Simulation summary

Q: What does B3LYP-D4/C-PCM give for the intermediate minimum along the reaction coordinate for Ge–Si scission by NH$_3$ in the water-solvated SiGe model cluster GeH$_2$(SiH$_3$)-SiH$_3$ (3 further explicit waters, etchant at 1 mol/L, direct path with no adduct; at this point: with the bond broken and a new group on the center)?
A: The r(Ge–Si_leaving) is 4.059 Å, the germanium–nitrogen distance in the new bond is 1.967 Å and the angle between the newly bound group and the leaving group at the reaction center is 93 degrees.

Task: estimate the B3LYP-D4/C-PCM result for the intermediate in the aqueous cleavage of the Ge-Si bond of GeH2(SiH3)-SiH3 (a cluster model of SiGe) by F⁻ with NH4⁺ (3 further explicit waters, etchant at 1 mol/L, its parts already together, direct path with no adduct; at this point: with the bond broken and a new group on the center).
Answer: r(Ge–Si_leaving) 4.557 Å

Q: What does B3LYP-D4/C-PCM give for the first transition state in the aqueous oxidation of the Ge-Si bond of Ge(SiH3)(OH)2-SiH3 (a cluster model of SiGe) by H2O2 (3 further explicit waters, etchant at 1 mol/L, multistep oxidation; at this point: Si-O forms and 2 H transfers)?
A: The r(Ge–Si_leaving) is 2.422 Å and the unsigned wavenumber of the imaginary mode is 693 cm^-1.

Q: What does B3LYP-D4/C-PCM give for the first intermediate of Ge–Si bond scission in GeH(SiH$_3$)(OH)-SiH$_3$ (SiGe cluster model) by aqueous OH⁻ (3 further explicit waters, etchant at 1 mol/L, associative path; at this point: adduct)?
A: The r(Ge–Si_leaving) is 2.390 Å.

Task: estimate the B3LYP-D4/C-PCM result for the transition state in the aqueous cleavage of the Ge-Si bond of GeH(SiH3)2-SiH3 (a cluster model of SiGe) by HF (3 further explicit waters, etchant at 1 mol/L, direct path with no adduct; at this point: Ge-F forms, Ge-Si breaks and 4 H transfers).
Answer: r(Ge–Si_leaving) 3.259 Å, unsigned wavenumber of the imaginary mode 706 cm^-1, r(Ge–F, forming) 1.900 Å and bond angle between the attacking and departing groups 177 degrees

Task: estimate the B3LYP-D4/C-PCM result for the third intermediate in the aqueous oxidation of the Ge-Si bond of Ge(SiH3)(OH)2-SiH3 (a cluster model of SiGe) by HO2⁻ (3 further explicit waters, etchant at 1 mol/L, multistep oxidation; at this point: with the bond broken and nothing in its place).
Answer: r(Ge–Si_leaving) 5.023 Å

Q: What does B3LYP-D4/C-PCM give for the first transition state in the aqueous oxidation of the Ge-Si bond of Ge(GeH3)2(OH)-SiH3 (a cluster model of SiGe) by HO2⁻ (3 further explicit waters, etchant at 1 mol/L, multistep oxidation; at this point: Si-O forms)?
A: The r(Ge–Si_leaving) is 2.402 Å and the unsigned wavenumber of the imaginary mode is 32 cm^-1.

Q: What does B3LYP-D4/C-PCM give for the transition state in the aqueous cleavage of the Ge-Si bond of Ge(GeH3)2(OH)-SiH3 (a cluster model of SiGe) by water (3 further explicit waters, in pure water, direct path with no adduct; at this point: Ge-O forms, Ge-Si breaks and H transfer)?
A: The r(Ge–Si_leaving) is 3.328 Å, the unsigned wavenumber of the imaginary mode is 91 cm^-1, the r(Ge–O, forming) is 1.959 Å and the bond angle between the attacking and departing groups is 72 degrees.

Task: estimate the B3LYP-D4/C-PCM result for the first intermediate in the aqueous cleavage of the Ge-Si bond of Ge(SiH3)(OH)2-SiH3 (a cluster model of SiGe) by water (helped by NH3) (3 further explicit waters, etchant at 1 mol/L, associative path; at this point: adduct).
Answer: r(Ge–Si_leaving) 2.401 Å

Task: estimate the B3LYP-D4/C-PCM result for the second transition state in the aqueous oxidation of the Ge-Si bond of Ge(SiH3)(OH)2-SiH3 (a cluster model of SiGe) by peracetic acid (3 further explicit waters, etchant at 1 mol/L, multistep oxidation; at this point: Si-O forms and Ge-O breaks).
Answer: r(Ge–Si_leaving) 2.405 Å and unsigned wavenumber of the imaginary mode 91 cm^-1

Q: What does B3LYP-D4/C-PCM give for the fifth transition state in the aqueous oxidation of the Ge-Si bond of Ge(SiH3)(OH)2-SiH3 (a cluster model of SiGe) by H2O2 with HF (3 further explicit waters, etchant at 1 mol/L, its parts already together, multistep oxidation; at this point: Ge-O forms and O-O breaks)?
A: The r(Ge–Si_leaving) is 4.968 Å, the unsigned wavenumber of the imaginary mode is 466 cm^-1, the r(Ge–O, forming) is 2.523 Å and the bond angle between the attacking and departing groups is 29 degrees.

Task: estimate the B3LYP-D4/C-PCM result for the first intermediate in the aqueous oxidation of the Ge-Si bond of Ge(OH)3-SiH3 (a cluster model of SiGe) by HO2⁻ (3 further explicit waters, etchant at 1 mol/L, multistep oxidation; at this point: with the bond whole).
Answer: r(Ge–Si_leaving) 2.442 Å

Q: What does B3LYP-D4/C-PCM give for the second transition state in the aqueous cleavage of the Ge-Si bond of GeH2(SiH3)-SiH3 (a cluster model of SiGe) by water (helped by ethylenediamine) (3 further explicit waters, etchant at 1 mol/L, direct path with no adduct; at this point: H transfer)?
A: The r(Ge–Si_leaving) is 4.147 Å and the unsigned wavenumber of the imaginary mode is 1181 cm^-1.

Q: What does B3LYP-D4/C-PCM give for the second transition state in the aqueous oxidation of the Ge-Si bond of GeF3-SiH3 (a cluster model of SiGe) by peracetic acid (3 further explicit waters, etchant at 1 mol/L, multistep oxidation; at this point: 2 Ge-O bonds form, O-O breaks and 2 H transfers)?
A: The r(Ge–Si_leaving) is 4.389 Å, the unsigned wavenumber of the imaginary mode is 424 cm^-1, the r(Ge–O, forming) is 2.480 Å and the bond angle between the attacking and departing groups is 77 degrees.

Q: What does PBE0-D3(BJ) give for gaseous Ge(SiH3)4?
A: The central-atom-to-ligand Ge-Si distance is 2.371 Å, the q(Ge) of the central atom, IAO is -0.20 e and the Q$_{Bader}$ of the central Ge is -0.66 e.

Task: estimate the B3LYP-D4/C-PCM result for the transition state in the aqueous cleavage of the Ge-Si bond of GeH(SiH3)2-SiH3 (a cluster model of SiGe) by HF2⁻ (3 further explicit waters, etchant at 1 mol/L, direct path with no adduct; at this point: Si-F forms, Ge-F forms, Ge-Si breaks and H transfer).
Answer: r(Ge–Si_leaving) 3.174 Å, unsigned wavenumber of the imaginary mode 144 cm^-1, r(Ge–F, forming) 1.911 Å and bond angle between the attacking and departing groups 161 degrees

Q: What does ωB97X-D3(BJ) give for gaseous Ge(SiH3)3⁺ (singlet, cation of: tris(silyl)germanium)?
A: The Ge–Si interatomic distance (central atom to ligand) is 2.388 Å and the Si–Ge–Si interatomic angle is 120 degrees.

Q: What does B3LYP-D4/C-PCM give for the first transition state in the aqueous oxidation of the Ge-Si bond of GeH2(SiH3)-SiH3 (a cluster model of SiGe) by HO2⁻ (no further explicit waters, etchant at 1 mol/L, multistep oxidation; at this point: Si-O forms)?
A: The r(Ge–Si_leaving) is 2.385 Å and the unsigned wavenumber of the imaginary mode is 41 cm^-1.

Task: estimate the B3LYP-D4/C-PCM result for transition state 2 for aqueous-phase rupture of the Ge–Si bond by H₂O in a Ge(SiH$_3$)F$_2$-SiH$_3$ cluster representing SiGe (3 further explicit waters, in pure water, direct path with no adduct; at this point: 2 H transfers).
Answer: r(Ge–Si_leaving) 4.048 Å and unsigned wavenumber of the imaginary mode 258 cm^-1

Q: What does B3LYP-D4/C-PCM give for the first transition state in the aqueous oxidation of the Ge-Si bond of Ge(OSiH3)2(SiH3)-SiH3 (a cluster model of SiGe under its native oxide) by peracetic acid (3 further explicit waters, etchant at 1 mol/L, multistep oxidation; at this point: Ge-O forms and 3 H transfers)?
A: The r(Ge–Si_leaving) is 2.404 Å, the unsigned wavenumber of the imaginary mode is 476 cm^-1, the r(Ge–O, forming) is 2.382 Å and the bond angle between the attacking and departing groups is 86 degrees.

Q: What does B3LYP-D4/C-PCM give for the third transition state in the aqueous cleavage of the Ge-Si bond of GeH(OH)2-SiH3 (a cluster model of SiGe) by F⁻ (3 further explicit waters, etchant at 1 mol/L, associative path; at this point: H transfer)?
A: The r(Ge–Si_leaving) is 4.188 Å and the unsigned wavenumber of the imaginary mode is 1059 cm^-1.

Q: What does B3LYP-D4/C-PCM give for the second transition state in the aqueous oxidation of the Ge-Si bond of Ge(OSiH3)3-SiH3 (a cluster model of SiGe under its native oxide) by H2O2 (3 further explicit waters, etchant at 1 mol/L, multistep oxidation; at this point: Ge-Si breaks)?
A: The r(Ge–Si_leaving) is 2.657 Å and the unsigned wavenumber of the imaginary mode is 170 cm^-1.

Task: estimate the B3LYP-D4/C-PCM result for the second transition state in the aqueous cleavage of the Ge-Si bond of GeH2(SiH3)-SiH3 (a cluster model of SiGe) by HO2⁻ (keeping its O-O bond) (3 further explicit waters, etchant at 1 mol/L, direct path with no adduct; at this point: H transfer).
Answer: r(Ge–Si_leaving) 4.616 Å and unsigned wavenumber of the imaginary mode 969 cm^-1

Task: estimate the B3LYP-D4/C-PCM result for the second intermediate in the aqueous cleavage of the Ge-Si bond of Ge(SiH3)(OH)2-SiH3 (a cluster model of SiGe) by HF2⁻ (1 further explicit water, etchant at 1 mol/L, associative path; at this point: with the bond broken and a new group on the center).
Answer: r(Ge–Si_leaving) 4.143 Å, germanium–fluorine distance in the new bond 1.798 Å and angle between the newly bound group and the leaving group at the reaction center 123 degrees